one F atom replacing one O atom in a-InGaZnO4, charge state +1, fluoride ion, bond lengths F–Ga 1.87 Å and F–In 2.22 Å by DFT-r2SCAN (remark: a learned potential made the glass) -> highest harmonic wavenumber of the defect's atoms, with the host held 437 cm-1, Bader charge of that F -0.77 e